Simulation summary

Crystal, Symmetry, Method, Mean atomic volume [A^3/atom]
GdScCu4 intermetallic, Pnnm, SevenNet-l3i5 (machine-learned potential), 17
Rb2SiH6, Fm-3m, r2SCAN+D3(BJ), 14